We ran HSE06 hybrid DFT on a platinum dopant on a zirconium site (Pt_Zr) in m-ZrO2 (charge -1, spin 1/2, about C1 symmetry, nucleus: O with 2 Zr at 1.99 to 2.07 Å and 1 Pt at 2.28 Å, 2.28 Å from the atom with the most spin) (remark: this charge is never the stable one) and found that its a_iso(¹⁷O) is -111 MHz, its anisotropic part b of the ¹⁷O hyperfine interaction (A∥ = a_iso + 2b) is -18.3 MHz, its nuclear quadrupole coupling constant of ¹⁷O is -3.02 MHz, its electric field gradient asymmetry parameter is 0.23, its integrated spin magnetization in the atom's Voronoi volume is 0.123 electrons and its s contribution to the site's PAW-sphere spin magnetisation is 0.013 electrons.